First-principles data

Calculations on LiYbF4 (I41/a) with DFT (r2SCAN) yield an isochoric specific heat at 298 K of 0.489 J/(g K).
Calculations on monoclinic cobalt pyrophosphate (P21/c, no. 14) with r2SCAN+U yield an isochoric specific heat at 298 K of 0.620 J/(g K).
Calculations on RbNbOBr4 (C2) with r2SCAN+rVV10 yield an isochoric specific heat at 298 K of 0.314 J/(g K).
With DFT (r2SCAN), we obtain for monoclinic SrMg2Al2N4 (Cm, no. 8) an isochoric specific heat at 298 K of 0.645 J/(g K).
With DFT (r2SCAN), we obtain for Y2Cu2O5 (C2/m) an isochoric specific heat at 298 K of 0.473 J/(g K).
Calculations on orthorhombic CaGaB3O7 (Cmme, no. 67) with DFT (r2SCAN) yield an isochoric specific heat at 298 K of 0.669 J/(g K).
Calculations on rhombohedral KSmSe2 (R-3m, no. 166) with r2SCAN+rVV10 yield an isochoric specific heat at 298 K of 0.278 J/(g K).
Calculations on trigonal Ca2Mg(CO3)3 (P31c, no. 159) with DFT (r2SCAN) yield an isochoric specific heat at 298 K of 0.819 J/(g K).